First-principles data

r²SCAN run on Ti2O9P2 (C2/m, no. 12) finished: formation energy = -2.8 eV per atom
r²SCAN run on HfNb2Mo2 (Cmcm) finished: formation energy = -0.1 eV per atom